Crystal & Space group & System & Method & Remark & Result \\
\hline
Bi6IrO12 & R-3 & (10-10) surface & DFT-r2SCAN & - & surface energy per unit area 0.37 J m⁻² \\
rhombohedral Cd$_4$Ti$_5$C$_3$ & R-3m & - & DFT-r2SCAN & - & volume per atom 15.1 Å3/atom \\
tetragonal Bi$_2$Au$_2$Ba & I4/mmm & (110) facet & r²SCAN+rVV10 & - & surface energy per unit area 0.65 J m⁻² \\
trigonal Pd$_3$As$_2$Se$_8$ & P-3m1 & - & DFT-HSE06 & - & calculated direct gap E$_g$^dir 1.05 eV \\
cubic FeO & Fm-3m & temperature: 300 & PET-OMat, anharmonic (SCPH), on a structure that the potential relaxed and DFT didn't & - & anharmonicity measure σ^A at 300 K without zero-point motion (SCPH, machine-learned potential) 0.45 \\
trigonal TaNbMo₂C₂N₂ & #156 & - & DFT-r2SCAN & - & lowest principal value of ρ$_e$-ph at 300 K from the r2SCAN functional 32.76 micro-ohm cm \\
rhombohedral PbGeTeSe & R3m & - & r²SCAN+rVV10 & - & ΔE$_f$ -0.31 eV per atom \\
Na2NiSnO4 & P2/m & - & r²SCAN+U & - & modulus of elasticity in shear 73 GPa; elastic modulus (E) 181 GPa \\
triclinic Ti$_2$LaBaO$_5$N & P1 & (101) facet & DFT-r2SCAN & - & surface energy per unit area 1.12 J m⁻² \\
rhombohedral ScAgSe$_2$ & R3m & temperature: 300, bands: hse06, carriers: holes, doping: 19 & r²SCAN's bands fitted to HSE06's (with spin-orbit coupling) & - & E$_g$ used (HSE06+SOC) 1.58 eV \\
KAsP2O7 & P-1 & - & DFT-r2SCAN & - & modulus of elasticity in shear 20 GPa; elastic modulus (E) 50 GPa \\
monoclinic Zn$_2$HgSe$_3$ & Cc & bands: hse06, direction: fastest, kelvin: 300, field: 100, length: 50, deformation: 2 & ensemble Monte Carlo (on r²SCAN's valleys corrected by HSE06, with an input set by hand) & with an input chosen by hand & transient electron drift velocity averaged over the initial 50 nm at 100 kV/cm 3.96 10⁷ cm/s; Monte Carlo electron mobility along the field 1100 cm² V⁻¹ s⁻¹ \\